First-principles data

Crystal  Space group  Case  Functional  Remark  Result
B11 TiAu  P4/nmm  -  MS-B86bl  doubtful: it includes the strain energy of another functional's geometry  formation energy per atom -0.53 eV/atom
LuOBr  -  Te substituting for Br in a sheet, 12.5% Te  HSE06  doubtful  total spin moment per cell 1 μB; maximum atom-resolved spin moment 0.639 μB
orthorhombic MoCuAl2  Cmmm  Al_Mo^0, 32-atom simulation cell  HSE06  -  density of states N(E) averaged over approximately E_F ± 0.4 eV 0.297 states/eV per atom
Na2UF6  P321  -  r2SCAN  -  calculated widest gap in the density of states around E_F 3.439 eV; calculated highest occupied to lowest unoccupied eigenvalue gap 0.709 eV
orthorhombic NbRh  Pmma  Ag_Nb (site 1 of 2), 1 in every 12 substituted  PBEsol  -  density of states N(E) averaged over approximately E_F ± 0.4 eV 0.845 states/eV per atom
orthorhombic Sr6IrRh  Amm2  C_i^0, supercell size: 24 atoms, reference: pure elements  PBEsol  doubtful  defect formation energy 0.94 eV
ThTlTe2Br  P21/m  (001) surface, 9.1 Å film  r2SCAN  -  E_vac − E_VBM 6.11 eV
orthorhombic Cs2AuBi  Cmcm  V_Cs^0, supercell size: 32 atoms, reference: pure elements  HSE06  doubtful: it includes the strain energy of another functional's geometry  defect formation energy 1.39 eV
orthorhombic Cu2Zn3  Fdd2  (100)-oriented surface, 8.7 Å thick  r2SCAN  -  density of states N(E) averaged over approximately E_F ± 0.2 eV 0.298 states/eV per atom
Ag7Al  Fm-3m  Tl substituting for Al, 1 in 4  PBEsol  doubtful  density of states N(E) averaged over approximately E_F ± 0.4 eV 0.251 states/eV per atom
Ca2Ni4InSb3  P-4m2  neutral Ni vacancy (site 1 of 3), 30-atom cell  r2SCAN+rVV10  -  density of states N(E) averaged over approximately E_F ± 0.4 eV 0.528 states/eV per atom
cubic MnCo2Al  Fm-3m  Ni_Co, Ni doping level: 25%  LDA  -  density of states N(E) averaged over approximately E_F ± 0.4 eV 0.617 states/eV per atom; electron spin polarization in an energy window around E_F 34.39 %; total spin moment per cell 8.689 μB; maximum atom-resolved spin moment 2.740 μB
La3Ni4Ga2  C2/m  (010) surface, 8.4 Å film  r2SCAN  -  density of states N(E) averaged over approximately E_F ± 0.2 eV 0.812 states/eV per atom
triclinic CuTaVO6  P1  -  HSE06  not the ground state; doubtful: the cells may differ in a second way, such as a distortion that only some of them made, so their differences needn't come from the stated change  calculated VBM–CBM gap 2.87 eV
RuIn3  -  slab cut parallel to the (100) plane, thickness: approx. 10 Å  HISS  -  calculated VBM–CBM gap 0.00 eV
monoclinic ZnSnGe2O7  C2  Zn_Ge^0, 33-atom simulation cell  HSE06  -  mean outward displacement of first-shell atoms from the defect site 0.161 Å; displacement d_max of the most displaced host atom 0.865 Å